DFT results

4H-SiC (P63mc), Ti on C's site, 4H polytype, hexagonal (h) C site, charge +2, Ti relaxed off the site, like an interstitial beside a vacancy, no free-carrier scattering, averaged over directions by PBEsol (partly with r2SCAN force constants) + T-matrix and Boltzmann transport (remark: the same calculation in r2SCAN missed its lab check on dopants that give free carriers; the defect's scattering is probably a little low; from a small supercell, whose images affect the defect strongly) => lattice contribution to the thermal conductivity at 300 K with 1 × 10¹⁷ defects per cm³ 423 W/m·K, lattice thermal conductivity at 300 K for a defect concentration of 1 × 10¹⁸ cm⁻³ 401 W/m·K, lattice thermal conductivity κl (300 K, 1e19 defects/cm³) 297 W/m·K, kph (300 K, defect conc. 1e20 cm⁻³) 144 W/m·K